{"formula": "gaseous TiCl3(OEt)", "case": "name: trichloro(ethoxo)titanium", "xc": "ωB97M-V//ωB97X-D3(BJ)", "Cl 3p share of the orbital emptied by vertical ionization [%]": 49, "O 2p share of the orbital emptied by vertical ionization [%]": 35, "H 1s share of the orbital emptied by vertical ionization [%]": 10, "C 2p share of the orbital emptied by vertical ionization [%]": 6, "root-mean-square radius of the orbital emptied by vertical ionization [Å]": 2.3}
{"formula": "gaseous ZrCl3(OCH2CF3)", "case": "name: trichloro(2,2,2-trifluoroethoxo)zirconium", "xc": "ωB97M-V//ωB97X-D3(BJ)", "Cl 3p share of the orbital emptied by vertical ionization [%]": 50, "O 2p share of the orbital emptied by vertical ionization [%]": 38, "H 1s share of the orbital emptied by vertical ionization [%]": 7, "root-mean-square radius of the orbital emptied by vertical ionization [Å]": 2.4}
{"formula": "gaseous AuCl3", "case": "name: gold trichloride", "xc": "ωB97M-V//ωB97X-D3(BJ)", "Cl 3p share of the orbital emptied by vertical ionization [%]": 87, "Au 5d share of the orbital emptied by vertical ionization [%]": 13, "root-mean-square radius of the orbital emptied by vertical ionization [Å]": 2.3}
{"formula": "gaseous SnCl4(NHMe2)", "case": "name: tetrachloro(dimethylamine)tin", "xc": "ωB97M-V//ωB97X-D3(BJ)", "Cl 3p share of the orbital emptied by vertical ionization [%]": 99, "root-mean-square radius of the orbital emptied by vertical ionization [Å]": 1.9}
{"formula": "gaseous TaCl5(NCMe)", "case": "name: (acetonitrile)pentachlorotantalum", "xc": "ωB97M-V//ωB97X-D3(BJ)", "Cl 3p share of the orbital emptied by vertical ionization [%]": 100, "root-mean-square radius of the orbital emptied by vertical ionization [Å]": 2.5}
{"formula": "gaseous CuCl2", "case": "name: copper dichloride", "xc": "ωB97M-V//ωB97X-D3(BJ)", "Cl 3p share of the orbital emptied by vertical ionization [%]": 77, "Cu 3d share of the orbital emptied by vertical ionization [%]": 22, "root-mean-square radius of the orbital emptied by vertical ionization [Å]": 2.0}
{"formula": "gaseous Ge(SiCl3)Cl3", "case": "name: trichloro(trichlorosilyl)germane", "xc": "ωB97M-V//ωB97X-D3(BJ)", "Cl 3p share of the orbital emptied by vertical ionization [%]": 72, "Ge 4p share of the orbital emptied by vertical ionization [%]": 8, "Si 3p share of the orbital emptied by vertical ionization [%]": 8, "share of the orbital emptied by vertical ionization that lies outside the free atoms' occupied shells [%]": 5, "root-mean-square radius of the orbital emptied by vertical ionization [Å]": 2.5}
{"formula": "gaseous TaF4Cl", "case": "name: chlorotetrafluorotantalum", "xc": "ωB97M-V//ωB97X-D3(BJ)", "Cl 3p share of the orbital emptied by vertical ionization [%]": 86, "F 2p share of the orbital emptied by vertical ionization [%]": 12, "root-mean-square radius of the orbital emptied by vertical ionization [Å]": 1.4}
{"formula": "gaseous RhCl(CO)", "case": "name: carbonylchlororhodium", "xc": "ωB97M-V//ωB97X-D3(BJ)", "remark": "a ground state's spin is unsure", "Cl 3p share of the orbital emptied by vertical ionization [%]": 66, "Rh 4d share of the orbital emptied by vertical ionization [%]": 27, "root-mean-square radius of the orbital emptied by vertical ionization [Å]": 1.8}
{"formula": "gaseous Mo(CF3)Cl5", "case": "name: pentachloro(trifluoromethyl)molybdenum", "xc": "ωB97M-V//ωB97X-D3(BJ)", "Cl 3p share of the orbital emptied by vertical ionization [%]": 80, "Mo 4d share of the orbital emptied by vertical ionization [%]": 7, "C 2p share of the orbital emptied by vertical ionization [%]": 5, "F 2p share of the orbital emptied by vertical ionization [%]": 4, "root-mean-square radius of the orbital emptied by vertical ionization [Å]": 1.9}
{"formula": "gaseous HfCl2(OH)2", "case": "name: dichlorodihydroxohafnium", "xc": "ωB97M-V//ωB97X-D3(BJ)", "Cl 3p share of the orbital emptied by vertical ionization [%]": 93, "O 2p share of the orbital emptied by vertical ionization [%]": 6, "root-mean-square radius of the orbital emptied by vertical ionization [Å]": 2.2}
{"formula": "gaseous CH2ClCH2Cl", "case": "name: 1,2-dichloroethane", "xc": "ωB97M-V//ωB97X-D3(BJ)", "Cl 3p share of the orbital emptied by vertical ionization [%]": 83, "C 2p share of the orbital emptied by vertical ionization [%]": 12, "root-mean-square radius of the orbital emptied by vertical ionization [Å]": 2.3}
{"formula": "gaseous TaFCl4", "case": "name: tetrachlorofluorotantalum", "xc": "ωB97M-V//ωB97X-D3(BJ)", "Cl 3p share of the orbital emptied by vertical ionization [%]": 99, "root-mean-square radius of the orbital emptied by vertical ionization [Å]": 2.0}
{"formula": "gaseous NbCl5", "case": "name: niobium pentachloride", "xc": "ωB97M-V//ωB97X-D3(BJ)", "Cl 3p share of the orbital emptied by vertical ionization [%]": 99, "root-mean-square radius of the orbital emptied by vertical ionization [Å]": 2.1}
{"formula": "gaseous NiOCl", "case": "name: chlorooxonickel", "xc": "ωB97M-V//ωB97X-D3(BJ)", "remark": "spin-contaminated", "Cl 3p share of the orbital emptied by vertical ionization [%]": 84, "Ni 3d share of the orbital emptied by vertical ionization [%]": 13, "root-mean-square radius of the orbital emptied by vertical ionization [Å]": 1.4}
{"formula": "gaseous ZnCl2(PH3)", "case": "name: dichloro(phosphine)zinc", "xc": "ωB97M-V//ωB97X-D3(BJ)", "Cl 3p share of the orbital emptied by vertical ionization [%]": 67, "P 3p share of the orbital emptied by vertical ionization [%]": 20, "P 3s share of the orbital emptied by vertical ionization [%]": 5, "Zn 3d share of the orbital emptied by vertical ionization [%]": 4, "root-mean-square radius of the orbital emptied by vertical ionization [Å]": 2.4}